First-principles data

At the LDA level, InGaO3 (Cmc21) (remark: doubtful: it includes the strain energy of another functional's geometry) shows a formation energy of -1.96 eV per atom.
According to PBEsol, Ca4MgTeS4 (Immm) has a formation energy of -1.88 eV per atom.
At the mBEEF level, ScTeSe4 (C2/m) (remark: doubtful: it includes the strain energy of another functional's geometry) shows a formation energy of -0.64 eV per atom.
At the PBEsol level, Cd4ZrSc3Bi4 (I-42m) shows a formation energy of -0.35 eV per atom.
According to PET-OMat-S (machine-learned potential), intermetallic Mg2PdAu6 (C2/m) has a formation energy of -0.41 eV per atom.
At the r2SCAN-L level, BaMn2C2 (I4/mmm) (remark: doubtful: it includes the strain energy of another functional's geometry) shows a formation energy of -0.17 eV per atom.
According to MACE-MPA-0 (machine-learned potential), PbSi4O9 (P-6c2) has a formation energy of -2.69 eV per atom.
At the PET-OMat-S (machine-learned potential) level, NaAg2PS4 (I-42m) shows a formation energy of -0.44 eV per atom.
According to r2SCAN, niobium ruthenium boride (Nb2Ru6B) (Fm-3m) has a formation energy of -0.33 eV per atom.
According to rev-vdW-DF2, yttrium iron silicide (YFeSi) (P4/nmm) (remark: doubtful: it includes the strain energy of another functional's geometry) has a formation energy of -0.68 eV per atom.
According to MACE-MPA-0 (machine-learned potential), Ni2Si (Fm-3m) has a formation energy of -0.40 eV per atom. In the lab, Ni2Si (anti-PbCl2 type, low-temperature form, Pnma) shows a formation enthalpy of -0.455 eV/atom (298 K).
According to PET-OMat-S (machine-learned potential), intermetallic CoNi (Pnma) has a formation energy of -0.01 eV per atom.
At the HSE06 level, CePtIn (P-62m) (remark: doubtful: it includes the strain energy of another functional's geometry) shows a formation energy of -1.07 eV per atom.
According to PET-OMAD-S (machine-learned potential), intermetallic Nb2W2Mo (Fmm2) has a formation energy of -0.02 eV per atom.
At the TM level, YZr2N3 (I4/mmm) (remark: doubtful: it includes the strain energy of another functional's geometry) shows a formation energy of -1.85 eV per atom.
At the SevenNet-0 (machine-learned potential) level, intermetallic Ru4IrNi2 (P3m1) shows a formation energy of 0.08 eV per atom.